DFT results

hybrid DFT (HSE06) run on Ba6Mo3SeO18 [R3, No. 146] finished: calculated band gap = 4.3 eV
DFT (r2SCAN) run on Zn3Al2S6 (zinc aluminum sulfide) [R3, No. 146] finished: shear modulus = 30 GPa, Young's modulus = 76 GPa